Crystal	Space group	Case	Theory	Remark	Result
YbCoIn5	P4/mmm	neutral In vacancy (11-fold site), 28-atom cell	TM	doubtful	density of states within about 0.4 eV of the Fermi level 0.539 states/eV per atom
orthorhombic WIr2Co	Amm2	copper on the iridium site (site 3 of 3), 1/16 substitution	r2SCAN	-	density of states within about 0.4 eV of the Fermi level 0.530 states/eV per atom; spin polarisation near the Fermi level 2.21 %; largest spin moment on one atom 1.374 μB
tetragonal Ba2IrO4	I4/mmm	-	LDA	-	density of states within about 0.4 eV of the Fermi level 0.494 states/eV per atom
monoclinic Ga5Al7	C2/m	neutral gallium monovacancy (next to 8 Al and 4 Ga), 36-atom supercell	LDA	-	density of states within about 0.4 eV of the Fermi level 0.406 states/eV per atom
monoclinic Zr3Ti5PN7	C2	long dopant–dopant distance	PBEsol	-	density of states within about 0.4 eV of the Fermi level 0.417 states/eV per atom
rhombohedral Sc4RuCu2Zn	R-3m	neutral copper antisite on the ruthenium site, 32-atom supercell	r2SCAN	-	density of states within about 0.4 eV of the Fermi level 0.650 states/eV per atom
tetragonal FeCo4Ga3	P4/mmm	-	r2SCAN+rVV10	-	density of states within about 0.4 eV of the Fermi level 0.352 states/eV per atom; largest spin moment on one atom 3.064 μB
orthorhombic SrPdAg	Imma	-	GAM	-	density of states within about 0.4 eV of the Fermi level 0.358 states/eV per atom